crystal	case	theory	remark	result
hydroxylated monoclinic HfO$_{2}$($\bar{1}$11) surface (2.3 terminal OH/nm², 2.3 bridging OH/nm²)	Cl atom (in Cl3Ge; bonded to Ge) of reacted GeCl4 (split into Cl3Ge (on Hf and O) and Cl (on Hf)), surface coverage 0.76 nm⁻²	HSE06 ΔSCF on r²SCAN+rVV10 geometries	not checked against measurements; other products may be lower	Cl 2p3/2 XPS chemical shift referenced to the Cl atom bonded to Ge in the free GeCl$_{4}$ molecule -2.86 eV
clean, dimerized Si$_{0.5}$Ge$_{0.5}$(100) with p(2x2) dimer buckling	Cl atom (bonded to Si of the surface) of reacted Si2Cl6 (split into Cl5Si2 (on Ge) and Cl (on Si)), surface coverage 0.82 nm⁻²	HSE06 ΔSCF on r²SCAN+rVV10 geometries	not checked against measurements; one random arrangement of the alloy; other products may be lower	Cl 2p3/2 XPS chemical shift referenced to the Cl atom bonded to Si in the free Si$_{2}$Cl$_{6}$ molecule -2.61 eV